Simulation summary

r²SCAN+DMFT at 600 K, paramagnetic predicts that Ni2Te3O8 (C2/c, monoclinic) has a largest equal-time local moment along one axis in DMFT of 1.92 Bohr magnetons, a largest long-time local moment (z component, paramagnetic DMFT) of 1.89 Bohr magnetons and a computed energy gap of the paramagnetic state from dynamical mean-field theory of 4.5 eV.